DFT results

r²SCAN+D3(BJ) run on HfTiZr2S6Se2 (Cm) (remark: doubtful: the cell and its end members may not have kept one structure) finished: energy of mixing from HfZrS3Se and TiZrS3Se in the Pm structure = 4.422 meV/atom